HSE06 predicts that Nb2FeNiSn2 (I-42d, tetragonal) has a bulk modulus of 171 GPa. PBEsol gives CuAgB2C8N8 (F-43m, cubic) a bulk modulus of 57 GPa. SevenNet-l3i5 (machine-learned potential) gives WRhNi6 (I4/mmm) a bulk modulus of 239 GPa. PET-OMat-S (machine-learned potential) gives Sc4Au2AgGa (R-3m, rhombohedral) a bulk modulus of 90 GPa.